We ran r2SCAN on a Ga atom (bonded to 5 O; 3.37 Å from the defect) at interstitial H (charge -1; as a hydroxyl; nearest metals Zn at 2.4 Å, Ga at 2.7 Å, In at 2.8 Å, In at 2.9 Å and Zn at 3.3 Å) in amorphous InGaZnO4 (remark: such values missed their lab check; a learned potential made the glass; metals trap two of the electrons, and in HSE06 such forms are almost never as stable as charge +1; includes a lasting rearrangement of the glass) and found that its C_Q(⁷¹Ga) is 13.9 MHz and its asymmetry parameter of the nuclear quadrupole interaction is 0.89.